| compound | symmetry | system | theory | electron affinity (EA) [eV] |
|---|---|---|---|---|
| CsHClF(010) | No. 46 | 10.3 Å thick | GGA-PBEsol | 1.64 |
| delafossite YCuO2 | R-3m | (11-20) surface, 3.5 Å film | revPBE | 2.00 |